Simulation summary

Compound	Symmetry	Case	Method	Result
Bi2FeAlO6	P4/mmm, no. 123	P = 4.5 GPa	GGA-PBEsol	(V − V_0)/V_0 -2.168 %
Rb4PtPdC4	P-3m1, no. 164	biaxial ε_∥ = +3%, (0001) plane	PET-MAD-S 1.6 (machine-learned potential)	min. optical phonon freq. at Γ (imag. as negative) 34.14 cm^-1